DFT results

We ran HSE06+BSE on CsSrBiBr6 (space group P312) (+1.6% biaxial strain in the (11-20) plane) and found that its lowest direct exciton binding energy is 1.341 eV, its energy of the lowest optically active exciton is 3.326 eV and its RI at 589 nm (incl. excitons) is 2.046.
We ran DFT-PBEsol on PbGe4C (space group P3m1) (on the lattice of SnGe4C) and found that its lowest q = 0 optical phonon frequency ν_opt (minus sign if imaginary) is 25.71 cm⁻¹.
We ran PET-OMAD-S (machine-learned potential) on tetragonal MgBeGe2P4 (space group I-4) (ε_biax = -2% in the (110) plane) and found that its lowest q = 0 optical phonon frequency ν_opt (minus sign if imaginary) is 103.0 cm⁻¹.
When tetragonal ordered Sn0.1Ge0.3Si0.6 (space group I-4m2) is calculated with LDA (VWN) (remark: doubtful: the gap is so narrow that the bands may be inverted), the reciprocal of the direction-averaged inverse hole effective mass is 0.146 m_e.
We ran DFT-r2SCAN on tetragonal Cu4Si (space group I4/m) ([001] axis strained uniaxially by +2.25%) and found that its lowest q = 0 optical phonon frequency ν_opt (minus sign if imaginary) is 131.3 cm⁻¹.
We ran PET-OMat-S (machine-learned potential) on rhombohedral BaAu2In (space group R-3m) and found that its volume is 28.6 Å³/atom.
We ran DFT (LDA) on orthorhombic Cs2VI3F (space group Immm) ([010] axis strained uniaxially by +3%) and found that its net magnetic moment μ is 0.43 μ_B/atom.
We ran DFT-r2SCAN on Ba2VS2Se2 (space group I4/mmm) and found that its volume is 26.1 Å³/atom.
When Sr6SiGeO2 (space group Imm2) (at 2 GPa) is calculated with DFT-HSE06, the volume is 24.7 Å³/atom.
When rhombohedral BaPbTe2 (space group R-3m) is calculated with GW (G₀W₀@PBE), the calculated band-gap energy is 2.19 eV.
When trigonal CsIrO2 (space group P-3m1) is calculated with DFT-HSE06, the volume is 15.3 Å³/atom.
We ran DFT-PBEsol on tetragonal ZrTi5C6 (space group P4/mmm) and found that its calculated band-gap energy is 0.00 eV.
When hexagonal SnNi3Ge2 (space group P6/mmm) is calculated with DFT-HSE06, the E_f is -0.27 eV per atom.
We ran DFT-r2SCAN on Rh2In2Sn (space group P-3m1) and found that its E_f is -0.48 eV per atom.
We ran DFT-r2SCAN on Na3Eu2BiS6 (space group C2/m) (remark: doubtful: the cells may be in different spin or electronic states, so their differences needn't come from the stated change) and found that its frequency of the highest optical mode at Γ in the computed cell is 242.7 cm⁻¹.
We ran rVV10 on trigonal NbMoS3Se (space group P3m1) ([11-20] axis strained uniaxially by -0.75%) (remark: without LO-TO splitting) and found that its highest optical phonon frequency at Γ is 399 cm⁻¹.